| Compound | Space group | Functional | Result |
|---|---|---|---|
| NiIrAsO6 | No. 163 | r2SCAN+U | resistivity times mean free path along worst axis 351 ×10⁻¹⁶ Ω m²; spin polarisation of current 100 % |
| CaRh2TeO6 | No. 146 | DFT (r2SCAN) | electrons per atom (filled shells, O 2p) 5.0; band centre from the valence band top (filled shells, O 2p) -4.50 eV |
| La3Al2Si4 | C2/m | DFT (r2SCAN) | mean Bader charge (La) 1.32 e; mean Bader charge (Al) 1.35 e; mean Bader charge (Si) -1.66 e |
| Y6ZnSe5 | No. 12 | DFT (r2SCAN) | unscreened plasma energy of free electrons 3.39 eV; least unscreened plasma energy over polarisations 3.29 eV; lowest plasmon 16.40 eV; plasmonic quality −ε1/ε2 at 633 nm 0.03; sunlight absorbed by an opaque piece 55 %; daylight through a 10 nm film 52 % |
| Rb4AuOBr | I4mm | hybrid DFT (HSE06) | calculated least direct gap 1.62 eV; calculated band gap with spin-orbit coupling 1.47 eV; calculated least direct gap with spin-orbit coupling 1.57 eV |
| Sc3NiAl3Sn2 | No. 189 | DFT (r2SCAN) | volume 19.0 Å³/atom |
| Ba3Sr3Ag2In | No. 189 | DFT (r2SCAN) | volume 41.2 Å³/atom |
| Na2UTiS4 | No. 10 | DFT (r2SCAN) | formation energy -1.67 eV/atom |
| SrCa2MnCl8 | P2/m | r2SCAN+U+rVV10 | calculated least direct gap 4.92 eV |
| Ca3Rh7Ga2 | No. 166 | DFT (r2SCAN) | interband ε2 (3 eV) 9.1; interband ε2 (5 eV) 6.0 |
| Mo3Rh2N | No. 213 | DFT (r2SCAN) | formation energy -0.28 eV/atom |
| Pd6Ga2Al | P42/mnm | DFT (r2SCAN) | mean interband ε2 from 800 to 2500 nm 40 |
| ScMnRh2 | P4/mmm | DFT (r2SCAN) | volume 15.2 Å³/atom |
| C38H12F10N4 | No. 2 | r2SCAN+rVV10 | electron density of states mass 5.6 m_e; effective density of conduction states at 300 K 3.3e+20 per cm³; distance to the next conduction band 0.20 eV; hole mass 1.8 m_e; hole density of states mass 3.1 m_e; effective density of valence states at 300 K 1.4e+20 per cm³ |
| Ti6Fe5Co | Cmmm | DFT (r2SCAN) | states at the Fermi level per eV per atom of its element (Ti 3d) 0.31; states at the Fermi level per eV per atom of its element (Fe 3d) 0.29; states at the Fermi level per eV per atom of its element (Co 3d) 0.27 |
| Mg8Mn | No. 139 | DFT (r2SCAN) | site moments (Mn) 4.29 μB |